{"formula": "the gas-phase dissociation C2HCl3 → CHClCCl + Cl", "case": "parent molecule: trichloroethylene", "xc": "ωB97M-V//ωB97X-D3(BJ)", "remark": "not checked against measurements", "bond dissociation energy at 0 K [eV]": 3.86}
{"formula": "gas-phase dissociation Te(NMe2)2 → Te(NMe2) + NMe2", "xc": "CCSD(T)//ωB97X-D3(BJ)", "remark": "not checked against measurements", "bond dissociation energy at 0 K [eV]": 1.85}
{"formula": "gas-phase dissociation ZnCl(OtBu) → Zn(OtBu) + Cl", "xc": "B2GP-PLYP-D3(BJ)//ωB97X-D3(BJ)", "remark": "not checked against measurements", "bond dissociation energy at 0 K [eV]": 4.44}
{"formula": "gas-phase dissociation IrCp(CO)(py) → Ir(CO)(py) + Cp", "case": "py: pyridine", "xc": "PBE0-D3(BJ)//ωB97X-D3(BJ)", "remark": "not checked against measurements", "bond dissociation energy at 0 K [eV]": 3.11}
{"formula": "reaction GaClI2(g) → GaClI(g) + I(g)", "xc": "ωB97M-V//ωB97X-D3(BJ)", "remark": "not checked against measurements", "bond dissociation energy at 0 K [eV]": 2.73}
{"formula": "gas-phase dissociation SeCl(OEt) → SeCl + OEt", "xc": "B2GP-PLYP-D3(BJ)//ωB97X-D3(BJ)", "remark": "not checked against measurements; a structure keeps a stray imaginary mode", "bond dissociation energy at 0 K [eV]": 2.34}
{"formula": "gas-phase dissociation ZnMe(NCO) → Zn(NCO) + CH3", "xc": "PBE0-D3(BJ)//ωB97X-D3(BJ)", "remark": "not checked against measurements", "bond dissociation energy at 0 K [eV]": 3.23}
{"formula": "gas-phase dissociation SiF3(hfac) → SiF2(hfac) + F", "case": "hfac: hexafluoroacetylacetonato", "xc": "PBE0-D3(BJ)//ωB97X-D3(BJ)", "remark": "not checked against measurements", "bond dissociation energy at 0 K [eV]": 4.21}
{"formula": "gas-phase dissociation InCl2(OSiMe3) → InCl2 + OSiMe3", "xc": "B2GP-PLYP-D3(BJ)//ωB97X-D3(BJ)", "remark": "not checked against measurements", "bond dissociation energy at 0 K [eV]": 3.79}
{"formula": "gas-phase dissociation HfBr(NMe2)3 → Hf(NMe2)3 + Br", "xc": "B2GP-PLYP-D3(BJ)//ωB97X-D3(BJ)", "remark": "not checked against measurements", "bond dissociation energy at 0 K [eV]": 5.12}
{"formula": "gas-phase dissociation TeCl(SMe) → TeCl + SMe", "xc": "r2SCAN-D4//ωB97X-D3(BJ)", "remark": "not checked against measurements", "bond dissociation energy at 0 K [eV]": 2.21}
{"formula": "reaction CH2=CHCN(g) → CHCHCN(g) + H(g)", "case": "parent molecule: acrylonitrile", "xc": "CCSD(T)//ωB97X-D3(BJ)", "remark": "not checked against measurements", "bond dissociation energy at 0 K [eV]": 4.83}
{"formula": "the gas-phase dissociation GeCl2(OH2) → GeCl(OH2) + Cl", "xc": "CCSD(T)//ωB97X-D3(BJ)", "remark": "not checked against measurements", "bond dissociation energy at 0 K [eV]": 4.14}
{"formula": "gas-phase dissociation SiPh(OMe) → Si(OMe) + Ph", "xc": "ωB97M-V//ωB97X-D3(BJ)", "remark": "not checked against measurements", "bond dissociation energy at 0 K [eV]": 3.75}
{"formula": "GeCl2(C2H4) → GeCl2 + C2H4 (gas phase)", "xc": "ωB97M-V//ωB97X-D3(BJ)", "remark": "not checked against measurements", "bond dissociation energy at 0 K [eV]": 0.25}
{"formula": "the gas-phase dissociation Ga(OiPr) → Ga + OiPr", "xc": "CCSD(T)//ωB97X-D3(BJ)", "remark": "not checked against measurements", "bond dissociation energy at 0 K [eV]": 4.24}